Computed values

When a neutral Cu monovacancy (V(Cu)) in L11 PtCu (32-site supercell, μ_Cu at the Cu-rich limit) is calculated with SevenNet-0 (machine-learned potential), the formation enthalpy is 1.10 eV.
When a neutral S monovacancy (V(S)) (site 2 of 4) in WMoS2Se2 in P3m1, trigonal (36-atom supercell, referenced to the pure elements) is calculated with PBE (remark: doubtful: it includes the strain energy of another functional's geometry), the formation enthalpy is 2.96 eV.
When a neutral Co interstitial in V2CoNiSi2 in P-4m2 (24-atom cell, from the pure elements) is calculated with r²SCAN (remark: doubtful: it includes the strain energy of another functional's geometry), the formation enthalpy is 0.00 eV.
We ran LAK on a neutral Pd antisite on the Sc site (Pd(Sc)) in half-Heusler ScPdSb in F-43m, cubic (24-atom supercell, referenced to the pure elements) (remark: doubtful: it includes the strain energy of another functional's geometry) and found that its formation enthalpy is 3.21 eV.
When a neutral Ge monovacancy (V(Ge)) (site 3 of 3) in Ge3Si3N8 in Pm, monoclinic (28-atom supercell, referenced to the pure elements) is calculated with SevenNet-0 (machine-learned potential), the formation enthalpy is 8.78 eV.
We ran r²SCAN on a neutral N monovacancy (V(N)) (site 1 of 4) in ScAl5N6 in R3, rhombohedral (24-atom supercell, referenced to the pure elements) and found that its formation enthalpy is 6.49 eV.
We ran rSCAN on neutral Li at an interstitial site (Li(i)) in Mg4SSe2Te in Cm, monoclinic (32-atom supercell, referenced to the pure elements) (remark: doubtful: it includes the strain energy of another functional's geometry) and found that its formation enthalpy is 0.74 eV.
We ran PBE on neutral H at an interstitial site (H(i)) in α-Si3N4 (28-site supercell, μ_Si at the Si-rich limit) (remark: doubtful: it includes the strain energy of another functional's geometry) and found that its formation enthalpy is 4.00 eV.
We ran r²SCAN on a neutral N monovacancy (V(N)) (next to 4 Nb and 2 Ta) in TaNb3N4 in Cm, monoclinic (24-atom supercell, referenced to the pure elements) and found that its formation enthalpy is 4.95 eV.
When a neutral Mo vacancy (site 2 of 2) in WMo3N4 in P-3m1 (32-atom cell, from the pure elements) is calculated with MACE-MPA-0 (machine-learned potential), the formation enthalpy is 0.65 eV.
When neutral H at an interstitial site (H(i)) in ε-Fe2N-type W2C (27-site supercell, μ_W at the W-rich limit) is calculated with rVV10 (remark: doubtful: it includes the strain energy of another functional's geometry), the formation enthalpy is 0.72 eV.
When a neutral P antisite on the As site (P(As)) in Nb2AsP in Imm2, orthorhombic (biaxial ε∥ = +2% on (001) ≡ {001}_tet, 36 atoms/cell, μi from the pure elements) is calculated with PBE, the formation enthalpy is -0.57 eV.
We ran r²SCAN+D3(BJ) on a neutral Al antisite on the As site (Al(As)) (next to 1 Al and 3 Ga) in GaAl2PAs2 in P3m1, trigonal (24-atom supercell, referenced to the pure elements) (remark: doubtful: it includes the strain energy of another functional's geometry) and found that its formation enthalpy is 3.01 eV.
When a neutral O monovacancy (V(O)) (next to 1 Ga and 3 In) in ScInGa2O6 in P-3m1, trigonal (30-atom supercell, referenced to the pure elements) is calculated with PBE (remark: doubtful: it includes the strain energy of another functional's geometry), the formation enthalpy is 3.96 eV.
When a neutral native Ag interstitial (Ag(i)) in rocksalt AgCl in Fm-3m, cubic (32-site supercell, μ_Ag at the Ag-rich limit) is calculated with RPBE, the formation enthalpy is 1.72 eV.
When a neutral Sn monovacancy (V(Sn)) in Ag2InSn in P4/mmm, tetragonal (32-atom supercell, referenced to the pure elements) is calculated with PET-OMat-S (machine-learned potential), the formation enthalpy is 0.17 eV.
When a neutral Ni monovacancy (V(Ni)) in CoNiCu in I4mm, tetragonal (27-atom supercell, referenced to the pure elements) is calculated with PBEsol, the formation enthalpy is 1.80 eV.
We ran PET-MAD-S 1.6 (machine-learned potential) on a neutral In vacancy in Na2Li4InSb in R-3m (32-atom cell, from the pure elements) and found that its formation enthalpy is 1.26 eV.
When a neutral native Nb interstitial (Nb(i)) in Y2TaNbO8 in C2, monoclinic (24-atom supercell, referenced to the pure elements) is calculated with PBE, the formation enthalpy is 3.51 eV.
When neutral N at an interstitial site (N(i)) in TiTaC2 in R-3m, rhombohedral (28-atom supercell, referenced to the pure elements) is calculated with PET-OMat-S (machine-learned potential), the formation enthalpy is 3.87 eV.
We ran LDA on a neutral Re antisite on the Ir site (Re(Ir)) in Ti4NbReIr2 in R-3m, rhombohedral (32-atom supercell, referenced to the pure elements) and found that its formation enthalpy is 1.31 eV.
When a neutral Mo vacancy (next to 4 Mo, 2 Ta and 2 Ti) in TiTaMo4 in Amm2 (36-atom cell, from the pure elements) is calculated with PBE, the formation enthalpy is 3.05 eV.
We ran PET-OMat-S (machine-learned potential) on a neutral Cs antisite on the Rb site (Cs(Rb)) in CsRb in P4/mmm, tetragonal (32-site supercell, μ_Cs at the Cs-rich limit) (remark: doubtful: it relaxed to a cell whose proportions differ from the given one's by over 8%) and found that its formation enthalpy is -0.01 eV.
When a neutral C-on-N antisite in Hf4CN3 in Pm-3m (32-atom cell, from the pure elements) is calculated with PET-MAD-S 1.6 (machine-learned potential), the formation enthalpy is 1.25 eV.
We ran rSCAN on neutral H at an interstitial site (H(i)) in NbTi3O8 in Cmmm, orthorhombic (24-atom supercell, referenced to the pure elements) (remark: doubtful: it includes the strain energy of another functional's geometry) and found that its formation enthalpy is 0.67 eV.
When a neutral Ge antisite on the Sn site (Ge(Sn)) in SnGeO4 in Cmmm, orthorhombic (24-atom supercell, referenced to the pure elements) is calculated with PBEsol, the formation enthalpy is 0.08 eV.
When a neutral C monovacancy (V(C)) in smithsonite (ZnCO3) (40-atom supercell, referenced to the pure elements) is calculated with r²SCAN (remark: doubtful), the formation enthalpy is 9.98 eV.
We ran MACE-MPA-0 (machine-learned potential) on a neutral Ge antisite on the Sn site (Ge(Sn)) in SnGe3 in P6_3mc, hexagonal (32-site supercell, μ_Sn at the Sn-rich limit) and found that its formation enthalpy is -0.05 eV.
We ran PBEsol on a neutral N monovacancy (V(N)) (next to 4 Ge) in Ge5SiN8 in R-3m, rhombohedral (28-atom supercell, referenced to the pure elements) and found that its formation enthalpy is 2.81 eV.
We ran r²SCAN+D4 on a neutral Zn monovacancy (V(Zn)) (site 1 of 2) in Mg2CdZn2O5 in Cm, monoclinic (30-atom supercell, referenced to the pure elements) (remark: doubtful: it includes the strain energy of another functional's geometry) and found that its formation enthalpy is 6.44 eV.
We ran r²SCAN on a neutral C vacancy in Nb2GaC MAX phase in P63/mmc (32-atom cell, from the pure elements) (remark: doubtful) and found that its formation enthalpy is 2.71 eV.
We ran r²SCAN on a neutral Rh vacancy in Li4RhH4 in I4/m (36-atom cell, from the pure elements) (remark: doubtful: it includes the strain energy of another functional's geometry) and found that its formation enthalpy is 1.52 eV.